DFT results

amorphous mixed oxide of indium, gallium and zinc in the atomic proportions 10:1:1, O atom (neighbours Zn at 1.94 Å (which has 4 O), In at 2.15 Å (4 O), In at 2.21 Å (5 O), In at 2.30 Å (5 O); 2.46 Å from the defect) at an O vacancy holding two H (charge 0; as two H on metals; the missing O was bonded to 3 In; nearest metals In at 1.7 Å, In at 2.3 Å, In at 2.3 Å, In at 3.1 Å and In at 3.6 Å) by r2SCAN meta-GGA (remark: such values missed their lab check; a learned potential made the glass) → nuclear quadrupole coupling constant C_Q of ¹⁷O 2.01 MHz, quadrupole asymmetry parameter η 0.79
gaseous TaCl4(OSiMe3), name: tetrachloro(trimethylsiloxo)tantalum by ωB97M-V//ωB97X-D3(BJ) (remark: not checked against measurements) → vertical IP 10.68 eV, adiabatic IP (cation fragments into a weakly bound complex) 9.30 eV, electron affinity at the fixed neutral geometry 1.93 eV, adiabatic electron affinity E$_{ea}$ 2.27 eV, E(neutral) − E(anion) at the anion's equilibrium geometry 2.66 eV
amorphous In-Ga-Zn oxide (In:Ga:Zn = 3:1:2), Zn atom (bonded to 5 O; 3.56 Å from the defect) at an O vacancy (charge 0; the missing O was bonded to 2 In, 1 Ga and 1 Zn; nearest metals Ga at 1.5 Å, In at 1.9 Å, Zn at 2.0 Å, In at 2.6 Å and Ga at 3.0 Å) by r2SCAN meta-GGA (remark: not checked against measurements; a learned potential made the glass; with the core hole its sign may differ) → Zn 1s XPS binding energy shift (initial-state approximation) referenced to the mean of all Zn sites in the defect-free film -0.09 eV, Zn 1s BE shift (initial state only, same atom, defective minus pristine) -0.03 eV
clean GaAs(110) surface, etch step Cl2(g) → Cl (on 1 As) + Cl (on 1 Ga) (Cl2 breaking its Cl-Cl bond), 1.35 nm² supercell by HSE06-D3(BJ)//r2SCAN+rVV10 (remark: not checked against measurements) → ΔE from the separated reactants to the product -2.91 eV
Br-covered Al(110) at a coverage of 13.3 Br atoms/nm², starting from the clean surface, 0.90 nm² supercell by r2SCAN+rVV10 (remark: a rebuilt layer, which a real surface needn't reach) → mean net atomic charge (Bader) before modification, surface Al that gains 1 added Br neighbors -0.07 e, mean atoms-in-molecules (AIM) Bader charge after the modification for surface Al having 1 added Br in its coordination shell 0.33 e, mean Al–Al back-bond length before modification, for back bonds that stay intact, surface Al bonded to 1 of the added Br 2.785 Å, mean interatomic distance along intact Al–Al back bonds in the modified surface, for surface Al binding 1 added Br 2.765 Å
HfO$_{2}$ (polar orthorhombic Pca2₁) doped with Be on 9.38% of the cation sublattice and charge-balanced by vacancies on 4.69% of O sites, stress-free, Hf$_{29}$Be$_{3}$O$_{61}$ SQS supercell, one configuration by r2SCAN meta-GGA (remark: the polar phase is strongly distorted; a more distorted form of the stress-free polar phase is lower) → mean strain-clamped static permittivity, electronic plus ionic 22.6, κ along the long axis a (static, fixed strain) 19.4, constant-strain static dielectric constant, b-axis component 22.8, static dielectric constant along the polar c axis at fixed strain 25.6
non-crystalline InGaZnO$_{4}$ formed by cooling at 270 kelvin per picosecond, In atom (with a share of the trapped electrons; neighbours O at 2.13 and 2.27 Å; H at 2.34 Å; nearest metal Zn at 2.58 Å; 2.34 Å from the defect) at an O vacancy holding one H (charge -1; as H on metal; the missing O was bonded to 2 In and 2 Zn; nearest metals Zn at 1.7 Å, Zn at 1.9 Å, In at 2.7 Å, In at 2.7 Å and Ga at 3.2 Å) by LAK ΔSCF on r2SCAN geometries (remark: not checked against measurements; a learned potential made the glass; metals trap two of the electrons, and in HSE06 such forms are almost never as stable as charge +1; includes a lasting rearrangement of the glass; without the cell's charged background, about 0.2 eV higher per unit of positive charge) → core-electron binding energy shift ΔCEBE of In 3d from the In mean in the defect-free film 0.32 eV
Al(C$_{2}$H$_{5}$) on the Al/Sc-terminated (111) surface of Al$_{3}$Sc by optB88-vdW//rev-vdW-DF2 (remark: the same calculation in rev-vdW-DF2 missed its lab check) → formation energy referenced to solid Al and gas-phase CH$_{4}$ and H$_{2}$ 0.66 eV